Simulation summary

We ran r2SCAN on baddeleyite-type HfO2 (P21/c) containing compensating V_O on 3.12% of the O sublattice and 12.5% La (cation basis) that fills in turn neighboring cation planes whose normal is the polar phase's b axis (Hf28La4O62 supercell, zero stress) (remark: not checked against measurements) and found that its energy relative to the polar orthorhombic Pca2_1 phase is -29.9 meV per formula unit.
When Gd,F-codoped monoclinic Hf0.5Zr0.5O2 (P21/c) with Gd on 12.5% of cation sites and F on 6.25% of anion sites (zero stress, one Hf14Zr14Gd4O60F4 special quasirandom structure (SQS)) is calculated with r2SCAN+rVV10 (remark: not checked against measurements), the energy relative to the polar orthorhombic Pca2_1 phase is -26.5 meV per formula unit.
We ran PBEsol on silicon-doped Hf0.25Zr0.75O2, antipolar orthorhombic phase (Pbca), dopant concentration 3.12% of cation sites (zero stress, one Zr24Hf7SiO64 special quasirandom structure (SQS)) (remark: not checked against measurements) and found that its energy relative to the polar orthorhombic Pca2_1 phase is 1.3 meV per formula unit.
When the P21/c monoclinic phase of Hf0.5Zr0.5O2 with Ca dopants on 6.25% of cation sites and Ta co-dopants on 12.5% (zero stress, one Hf13Zr13Ta4Ca2O64 special quasirandom structure (SQS)) is calculated with r2SCAN (remark: not checked against measurements), the energy relative to the polar orthorhombic Pca2_1 phase is -67.5 meV per formula unit.
We ran HSE06 on r2SCAN+rVV10 geometries on Pbca-phase ZrO2:Mg (Mg on 3.12% of cation sites) with compensating vacancies on 1.56% and further uncompensated vacancies on 3.12% of O sites (zero stress, one Zr31MgO61 special quasirandom structure (SQS)) (remark: not checked against measurements) and found that its energy relative to the polar orthorhombic Pca2_1 phase is -3.9 meV per formula unit.
We ran PBEsol on P42/nmc tetragonal HfO2 containing 3.12% scandium and 3.12% phosphorus on the metal sites (zero stress, one Hf30ScPO64 special quasirandom structure (SQS)) (remark: the same calculation in r2SCAN+rVV10 missed its lab check) and found that its energy relative to the polar orthorhombic Pca2_1 phase is -2.4 meV per formula unit.
When tetragonal (P42/nmc) ZrO2 with Al on 6.25% of the cation sites and compensating vacancies on 1.56% of the O sites, with the dopants filling adjacent cation planes in turn, normal to the polar phase's c axis (stress-free, Zr30Al2O63 cell) is calculated with LDA (remark: the same calculation in r2SCAN+rVV10 missed its lab check), the energy relative to the polar orthorhombic Pca2_1 phase is -8.9 meV per formula unit.
We ran HSE06 on r2SCAN+rVV10 geometries on P21/c-phase Hf0.5Zr0.5O2 with 3.12% of cation sites Al, 3.12% of cation sites Gd and 1.56% of O sites vacant to compensate charge (zero stress, one Hf15Zr15AlGdO63 special quasirandom structure (SQS)) (remark: not checked against measurements) and found that its energy relative to the polar orthorhombic Pca2_1 phase is -57.5 meV per formula unit.